Simulation summary

When a Ga atom (bonded to 4 O; 3.92 Å from the defect) at an O vacancy holding one H (charge +1; as H on metal; the missing O was bonded to 1 In, 1 Ga and 1 Zn; nearest metals Zn at 1.8 Å, Ga at 2.2 Å, In at 2.2 Å, Ga at 3.2 Å and Zn at 3.7 Å) in low-density amorphous InGaZnO$_{4}$ (4.75 g/cm³) is calculated with LAK on r2SCAN geometries (remark: such values missed their lab check; a learned potential made the glass), the quadrupole coupling C_Q of ⁷¹Ga is 29.5 MHz.